First-principles data

PBEsol predicts that S at the asymmetric 82° grain boundary (-1 3 -2)/(-1 0 1) in C54 TiSi2 (lowest arrangement found, 4.97 solute atoms per nm², with a the shortest axis and c the longest) (remark: not checked against measurements; the solute changed the boundary's structure; counted from an added atom in the bulk, though it's lower there on a host's site; a lower structure may exist) has a segregation energy from an interstitial site in bulk TiSi2 (negative if bound) (mean per solute atom) of -2.48 eV.